First-principles data

PW91 gives Al2As3GaInN (Amm2) (remark: doubtful: it includes the strain energy of another functional's geometry) a ΔHf of -0.22 eV per atom. rSCAN gives AsIn8P7 (Cm) (remark: doubtful: it includes the strain energy of another functional's geometry) a ΔHf of -0.25 eV per atom.